Calculated properties

MoHf5N6 (P-62m) | r2SCAN meta-GGA | formation energy: -1.62 eV/atom
YS2(010) surface (C2/m), 6.4 Å thin film | r²SCAN+SOC (remark: doubtful: it includes the strain energy of another functional's geometry) | surface energy: 0.81 J/m2
Cu2Pd3O8 (Imm2) | GGA-PBEsol | density: 6.501 g/cm³ | mean distance to the nearest neighbour: 1.952 Å | lattice constant a: 5.571 Å | lattice constant b: 6.393 Å | lattice constant c: 8.238 Å | mean distance from Cu to its 4 nearest neighbours: 1.865 Å
MoSn2O6 (P42/mnm), (001) surface, 14.6 Å film | GGA-PBEsol | density of states within about 0.2 eV of the Fermi level: 0.236 states/eV per atom | spin polarisation near the Fermi level: 19.82 % | largest spin moment on one atom: 0.886 μB
Ga2ZnPdLa (I-4m2) | HSE06 hybrid DFT (remark: doubtful: it includes the strain energy of another functional's geometry) | formation energy: -0.75 eV/atom
CoNiCu6 (P3m1), (11-20) surface, 5.0 Å film | HSE06 hybrid DFT (remark: doubtful: it includes the strain energy of another functional's geometry) | surface energy: 1.57 J/m2
LiSr2SiO4F (P21/m), Zn substituting for Li, 1 in 4 | HSE06 hybrid DFT | calculated widest gap near the Fermi level: 3.507 eV | calculated gap between filled and empty levels: 1.767 eV | net spin moment of the cell: 1 μB | largest spin moment on one atom: 0.144 μB
Rb4CsI5(11-20) surface (R-3m), 5.2 Å thin film | HSE06 hybrid DFT | calculated band gap: 4.61 eV
PdSe6I2 (P-1), sheet, 4 layers | rVV10 | electron affinity: 4.96 eV
SnPdSe4, neutral Se vacancy (V_{Se}) (next to 2 Pd and 1 Sn) in a sheet, cell size N_atoms = 36 | GGA-PBEsol | calculated widest gap near the Fermi level: 0.267 eV | calculated gap between filled and empty levels: 0.267 eV
Cd2Na2RbCsO4 (C2) | GGA-PBEsol | hole mass (harmonic mean over directions): 1.260 m_e | highest zone-centre vibration of the computed cell: 460.8 cm⁻¹
BiLaO3(100) surface (Pnma), 6.5 Å thin film | BEEF-vdW (remark: doubtful: it includes the strain energy of another functional's geometry) | surface energy: 0.72 J/m2
Al3Ga2IrSc3, (10-10)-oriented film, ~12 Å thick, indexed on the ordered crystal's axes, outermost Ga replaced by Si | DFT-LDA | density of states within about 0.2 eV of the Fermi level: 0.513 states/eV per atom
Mg2CdZnO4 (Pm), neutral Mg vacancy (site 1 of 4), 32-atom cell | GGA-PBEsol | net spin moment of the cell: 1.983 μB | largest spin moment on one atom: 0.438 μB
Mn2CoGa (F-43m), Cu substituting for Co, 1 in 8 | r2SCAN meta-GGA | lattice constant a: 5.931 Å | mean distance from the doped site to its 8 nearest neighbours: 2.601 Å | change in volume per atom: 1.960 %
Au2CaSr2 (P4/mbm), Sc substitutional on Ca (Sc_{Ca}), 1 in every 6 substituted | r²SCAN+SOC (remark: doubtful: it includes the strain energy of another functional's geometry) | substitution energy: 0.55 eV
ZnCuScMg (F-43m) | PET-OMat-S (machine-learned potential) | formation energy: -0.26 eV/atom
Ga5As3Sb2(100) surface (I-4m2), 8.3 Å thin film | MS-PBEl | electron affinity: 3.95 eV
Au5Y3(10-10) surface (P-62m), 18.9 Å thin film | GGA-PBEsol | surface energy: 1.37 J/m2
Ni5GeSi (P4/mmm), Sn substitutional on Ge (Sn_{Ge}), 1 in every 4 substituted | optB88-vdW (remark: doubtful: it includes the strain energy of another functional's geometry) | substitution energy: 0.69 eV
W2Ti (I4/mmm), neutral interstitial O (O_{i}), 27-atom supercell, W-rich conditions | mBEEF (remark: doubtful: it includes the strain energy of another functional's geometry) | formation energy: -1.74 eV
Ag9Mg2Sr (C2/m), Cd substitutional on Ag (Cd_{Ag}) (site 1 of 3), 1 in every 27 substituted | r2SCAN meta-GGA | lattice constant a: 9.709 Å | lattice constant b: 5.603 Å | lattice constant c: 9.571 Å | mean distance from the doped site to its 6 nearest neighbours: 2.737 Å | change in volume per atom: 0.430 %
Fe2GeO5(010) surface (Cmcm), 9.8 Å thin film | HSE06 hybrid DFT (remark: doubtful) | electron affinity: 5.93 eV
TaFeTe3 (P2_1/m), free-standing 2D crystal, 2 ML | r²SCAN+D3(BJ) | magnetic moment: 0.42 μB/atom